- cubic HfO2 in #225: DFT-r2SCAN lattice parameter a 5.034 Å, mass density 10.96 g/cm^3, ⟨dNN⟩ 2.180 Å, shortest Hf–X distance (X any atom) 2.180 Å; vs observed: a = 5.11 Å (cubic), density = 10.43 g/cm³ (cubic)
- CaYB2S6 in #148: SevenNet-0 (machine-learned potential) modulus of rigidity (Hill average) 11.95 GPa, aggregate Young's modulus Y (VRH) 32.87 GPa, second-order elastic constant C11 66.25 GPa, second-order elastic constant C12 41.33 GPa, second-order elastic constant C13 33.56 GPa, second-order elastic constant C33 51.71 GPa
- K2TiBr6 in #87: DFT-HSE06 (remark: doubtful) harmonic average of the effective mass of holes over crystal directions 1.587 m_e
- CaNbB4 in P6/mmm: PET-OMat-S (machine-learned potential) volume per atom 10.6 Å³ per atom
- Pb5SnSe6 in #164: DFT-HSE06 lattice parameter a 4.344 Å, cell parameter along the c axis 21.29 Å, mass density 7.772 g/cm^3, ⟨dNN⟩ 3.066 Å, minimum first-shell coordination distance d_min of Sn 3.026 Å, first-shell Sn bond distance (max.) 3.026 Å
- Hf2C in #62: DFT-r2SCAN optical reflectance for 589 nm light 38.94 %, index of refraction n for 589 nm light 2.471, extinction coefficient at 589 nm 2.034, index of refraction n for 193 nm light 2.034, extinction coefficient at 193 nm 1.631
- Ni3Ge4 in #166: SevenNet-l3i5 (machine-learned potential) incompressibility 129 GPa
- Cs2InBiI6 in #146: DFT-HSE06 theoretical smallest direct gap 0.795 eV, harmonic average of the effective mass of holes over crystal directions 0.074 m_e
- Pt2Pd2Fe5 in C2/m: EAM (force field) volume per atom 12.7 Å³ per atom
- U2Hf in #191: WC theoretical band gap 0.00 eV
- MnFeCo2Ni in #42, under biaxial strain of +2.4% in the (001) plane, other dimensions fixed: DFT-r2SCAN DOS within ~0.2 eV of EF 0.764 states/eV per atom, spin polarization near EF -54.42 %, largest atomic spin magnetic moment 3.096 μ_B
- Y2NiZn in #11, -0.8% uniaxial deformation along [001]: DFT-r2SCAN lattice parameter a 5.831 Å, b-axis lattice constant 4.406 Å, cell parameter along the c axis 7.248 Å, mass density 5.824 g/cm^3, ⟨dNN⟩ 2.756 Å, minimum first-shell coordination distance d_min of Y 2.743 Å
- UPAs in #129: WC DOS within ~0.2 eV of EF 1.482 states/eV per atom, spin polarization near EF 68.20 %, largest atomic spin magnetic moment 1.189 μ_B
- TaWIr3Co3 in #38, 5 GPa: DFT-PBEsol theoretical band gap 0.00 eV
- Zr4Ni5Au3Sn4 in P-43m: r²SCAN+rVV10 E_form -0.41 eV per atom
- CaMgTi4O10 in #38, +0.5% uniaxial deformation along [001]: DD-r²SCANH theoretical smallest direct gap 6.161 eV
- ZrTaSi in #139: PET-OMAD-S (machine-learned potential) modulus of rigidity (Hill average) 53.63 GPa, aggregate Young's modulus Y (VRH) 143.8 GPa, second-order elastic constant C11 180.9 GPa, second-order elastic constant C12 168.1 GPa, second-order elastic constant C13 91.09 GPa, second-order elastic constant C33 292.1 GPa
- Au4AgGa in #65: MACE-MPA-0 (machine-learned potential) volume per atom 18.0 Å³ per atom
- MgCdCu2O4 in #65: vdW-DF-cx theoretical band gap 0.00 eV
- PrAg7O12 in Im-3, +2.25% uniaxial strain along [110]: DFT-HSE06 DOS within ~0.4 eV of EF 0.207 states/eV per atom
- Mn2CoAl in #216, -0.75% (110) biaxial strain: PBEsol+DMFT largest paramagnetic-state d-shell local moment at long times 3.075 μ_B, largest instantaneous d-electron local moment 3.354 μ_B
- Y2ZnMnO6 in #12, ferromagnetic order: DFT-r2SCAN largest atomic spin magnetic moment 2.823 μ_B
- VWGe4 in C2/m, -0.8% biaxial strain in the (100) plane: PET-MAD-S 1.6 (machine-learned potential) volume per atom 14.5 Å³ per atom
- Mg2AlBiO6 in R3: DFT-PBEsol volume per atom 10.7 Å³ per atom
- Ga2Al2N3P in #8: PET-OMat-S (machine-learned potential) Debye temperature derived from elastic moduli 595.4 K
- TaSSe, 2D form, uniaxial strain of +1% parallel to the shortest primitive vector: DFT-r2SCAN (remark: doubtful) work function φ 5.86 eV
- Co2NiGa in #123, ↑↓↑↓ spin order: DFT-PBEsol theoretical band gap 0.00 eV
- MnB2GeO6 in #148, alternating spin-up and spin-down (10-11) planes: DFT-PBEsol largest atomic spin magnetic moment 4.356 μ_B, total energy relative to the ferromagnetically initialized calculation -4.93 meV per Mn atom
- Cu3Sb in #194: DFT-r2SCAN E_form 0.08 eV per atom; vs observed: Cu3Sb (phase not stated): formation enthalpy = -2.5 kcal/mol (298 K)
- Mn5MoSi2 in P-4m2: DFT (LDA) DOS within ~0.2 eV of EF 1.187 states/eV per atom, largest atomic spin magnetic moment 0.000 μ_B
- PbHg3Te4 in #38, ordered variant in Imm2: DFT-r2SCAN (remark: doubtful: a label or description may not fit the structure that was computed) E_form -0.17 eV per atom
- Li3PSe4 in Pmn21: DFT-HSE06 (remark: doubtful) electron band mass 0.65 m_e